Simulation summary

- gas-phase dissociative electron attachment e⁻ + As(iPr)Cl2 → AsCl2 + iPr⁻: PBE0-D3(BJ)//ωB97X-D3(BJ) (remark: not checked against measurements) Eth (thermochemical, 0 K) 2.82 eV
- gas-phase DI channel e⁻ + CF3CF2CH3 → 2e⁻ + CH3CFCF3⁺ + F, parent molecule: 1,1,1,2,2-pentafluoropropane: r²SCAN-D4//ωB97X-D3(BJ) Eth (thermochemical, 0 K) 13.47 eV